Compound & Space group & Case & Functional & Remark & Total spin magnetic moment of the cell [μ_B] & max. atomic spin moment ms [μ_B] \\
\hline
Ga₃AlSe₃S & P6₃mc, no. 186 & Ge_Al, 1 of 6 replaced & HSE06+D3(BJ) & doubtful & 0.500 & 0.084 \\
clinopyroxene MgGeO3 & C2/c & P substituting for O (site 2 of 3), 1 in 24 & TASK & - & 0.995 & 0.388 \\
tetragonal Na₃SbS₄ & - & neutral Hᵢ, cell size N_atoms = 32 & LDA & - & 0.927 & 0.142 \\
Y₂MnSe₄ & Fd3̄m, no. 227 & neutral Seᵢ, cell size N_atoms = 28 & PBEsol & - & 20 & 4.263 \\
Fe3Al2Si3 & P-1 & S substituting for Si (11-fold site), 1 in 12 & PBEsol & - & 2 & 0.427 \\
NbAsO₅ & P4/n, no. 85 & Zr_Nb, 1 of 4 replaced & r²SCAN & - & 1 & 0.626 \\
CrSnO2 & P63/mmc & Pb substituting for Sn, 1 in 8 & HSE12s & - & 23.61 & 2.693 \\
MgLa₂SiO₆ & I4/m, no. 87 & Au_Mg, 1 of 4 replaced & MGGAC & - & 1.01 & 0.586 \\
Li₂MnTeO₆ & R3, no. 146 & substitutional vanadium impurity at the Te site, 1 of 4 replaced & HSE06 & - & 11 & 2.745 \\
AlSCl & P2₁/m, no. 11 & neutral V_Cl, cell size N_atoms = 48 & rVV10 & - & 1 & 0.283 \\
TaIrCo₄ & F4̄3m, no. 216 & Zn_Co, 1 of 16 replaced & HSE06 & - & 29.05 & 2.091 \\
FeGa3 & P42/mnm & Ir substituting for Fe, 1 in 8 & PBEsol & doubtful: the moment doesn't fit the electron count, so bands are partly filled on this k-mesh & 0.852 & 0.168 \\